Simulation summary

Q: What does PBEsol give for WNi2Au [P4/mmm, tetragonal]?
A: The wavenumber of the lowest-lying optical phonon at the Brillouin zone centre (negative if imaginary) is 80.79 1/cm, the phonon-limited basal-plane resistivity at 300 K is 8.275 μΩ-cm, the c-axis electron-phonon resistivity at 300 K is 9.483 μΩ-cm, the dimensionless electron–phonon coupling λel-ph is 0.259 and the electron mean free path at 300 K is 11.89 nm.

Q: What does LDA give for LiCuIn2Se4 [I-42m, tetragonal]?
A: The volume is 24.4 Å3/atom.

Q: What does PBEsol+DMFT give for Ni2Zn2Ge [P-3m1, trigonal]?
A: The max. long-lived d moment (PM state) is 0.049 μ_B, the instantaneous d-shell moment (maximum over sites) is 0.932 μ_B and the effective mass enhancement is 1.157.

Task: estimate the HSE06+D3 result for GaPSe4 [P-42c, tetragonal] (1 GPa).
Answer: calculated minimum vertical band gap 2.511 eV

Task: estimate the SevenNet-l3i5 (machine-learned potential) result for MgCdZn2O4 [R3m, rhombohedral] (remark: without LO-TO splitting).
Answer: highest phonon wavenumber at q = 0 (without LO–TO splitting) 576 1/cm

Q: What does r²SCAN+SOC give for La2Rh3Zn [R-3m, rhombohedral]?
A: The calculated electronic band gap is 0.00 eV.

Q: What does HSE06 give for SrAuCuGe2 [I-4m2, tetragonal] (+2.25% (001) biaxial strain)?
A: The wavenumber of the lowest-lying optical phonon at the Brillouin zone centre (negative if imaginary) is 31.94 1/cm.

Task: estimate the r²SCAN+rVV10 result for WPtNi [I4mm, tetragonal].
Answer: formation enthalpy -0.12 eV per atom

Q: What does optB86b-vdW give for Ti5C2N3 [P-6m2, hexagonal]?
A: The formation enthalpy is -1.06 eV per atom.

Q: What does r2SCAN give for Mo4RhPt3 [Amm2]?
A: The density is 14.88 g/cm3, the average nearest-neighbor distance ⟨dNN⟩ is 2.719 angstrom, the lattice constant a is 2.728 angstrom, the unit-cell edge length b is 8.916 angstrom, the cell parameter along the c axis is 9.835 angstrom and the mean distance d_avg of the 12 nearest atoms from the Rh site is 2.747 angstrom.

Q: What does MACE-MPA-0 (machine-learned potential) give for BaSrAl4O8 [P-31m, trigonal]?
A: The isotropic shear modulus μ (Hill approximation) is 47.61 GPa, the Young's modulus (Voigt–Reuss–Hill average) is 122.2 GPa, the elastic tensor component C11 is 178.9 GPa, the elastic tensor component C12 is 81.96 GPa, the elastic tensor component C13 is 45.97 GPa and the elastic tensor component C33 is 149.5 GPa.

Q: What does PBEsol give for Pd5Zn [P-62m, hexagonal]?
A: The bulk modulus B is 190 GPa.

Task: estimate the LDA result for Zr2NbIr [Ama2].
Answer: DOS near EF (about ±0.2 eV) 0.974 states/eV per atom

Q: What does optB88-vdW give for ordered WSe0.25Te1.75 [Cm, monoclinic] (uniaxial strain ∥ [001]: -0.8%)?
A: The calculated minimum vertical band gap is 0.932 eV.

Task: estimate the HSE06 result for ScAlPAs [P-4m2].
Answer: calculated electronic band gap 1.75 eV

Task: estimate the HSE06 result for WTa [Fd-3m, cubic].
Answer: calculated electronic band gap 0.00 eV

Q: What does PBEsol give for Sn2CGe [P6_3mc, hexagonal] (remark: without LO-TO splitting)?
A: The highest phonon wavenumber at q = 0 (without LO–TO splitting) is 529 1/cm.

Task: estimate the PBEsol result for V4InSiC2 [P-6m2].
Answer: elastic tensor component C33 319.5 GPa, elastic tensor component C44 150.1 GPa, Poisson's ratio νH in the Hill approximation 0.237, polycrystalline longitudinal sound velocity 7.434 km s⁻¹, isotropic aggregate VS 4.362 km s⁻¹ and θD from the mean sound velocity 628.9 K

Q: What does PBEsol0 give for Ba4N2FBr [R-3m, rhombohedral]?
A: The elastic tensor component C33 is 79.91 GPa, the elastic tensor component C44 is 23.60 GPa, the Poisson's ratio νH in the Hill approximation is 0.300, the polycrystalline longitudinal sound velocity is 3.791 km s⁻¹, the isotropic aggregate VS is 2.027 km s⁻¹ and the θD from the mean sound velocity is 230.4 K.

Task: estimate the PBEsol result for Co4HfZrSi4 [Cmmm, orthorhombic].
Answer: DOS near EF (about ±0.2 eV) 0.522 states/eV per atom, isotropic shear modulus μ (Hill approximation) 117.5 GPa, Young's modulus (Voigt–Reuss–Hill average) 295.6 GPa, Poisson's ratio νH in the Hill approximation 0.258, polycrystalline longitudinal sound velocity 6.769 km s⁻¹ and isotropic aggregate VS 3.868 km s⁻¹

Task: estimate the PBEsol result for Ga5Sc3N8 [P3m1].
Answer: calculated electronic band gap 2.18 eV

Task: estimate the HSE12 result for CaZrCo2 [P4/mmm, tetragonal].
Answer: net magnetic moment μ 0.57 μB per atom

Q: What does r2SCAN give for LaSiAl3 [I4mm, tetragonal]?
A: The formation enthalpy is -0.40 eV per atom.

Task: estimate the r2SCAN result for MgYNO [P4/mmm, tetragonal] (remark: doubtful).
Answer: harmonic average of the effective mass of holes over crystal directions 0.367 m0

Task: estimate the r2SCAN result for Cs2AgF3 [Immm] (remark: without LO-TO splitting).
Answer: highest phonon wavenumber at q = 0 (without LO–TO splitting) 236 1/cm

Task: estimate the HSE06 result for AgPbTeF [P4/nmm] (at 1.5 GPa).
Answer: calculated electronic band gap 1.46 eV

Q: What does RPA@r²SCAN give for SbAlO2S [P4mm]?
A: The formation enthalpy is -1.81 eV per atom.

Q: What does PET-OMat-S (machine-learned potential) give for Ba2CaPbSe4 [P2/m, monoclinic]?
A: The bulk modulus B is 40 GPa.

Task: estimate the PBEsol result for HfMoCo4 [F-43m, cubic].
Answer: formation enthalpy -0.16 eV per atom

Task: estimate the r2SCAN result for LaLuV2O8 [I-4m2, tetragonal].
Answer: volume 14.0 Å3/atom

Q: What does PBEsol give for MgAgZn2 [I-4m2]?
A: The lattice constant a is 4.086 angstrom, the cell parameter along the c axis is 7.579 angstrom, the density is 6.902 g/cm3 and the average nearest-neighbor distance ⟨dNN⟩ is 2.786 angstrom.

Task: estimate the r2SCAN result for MgZnPbSnS4 [P2/m, monoclinic] (uniaxially strained by +2.4% along [010], zero transverse strain).
Answer: average nearest-neighbor distance ⟨dNN⟩ 2.698 angstrom, shortest Pb–neighbor distance in the first coordination shell 2.963 angstrom and maximum first-shell Pb–neighbour separation r_max 2.964 angstrom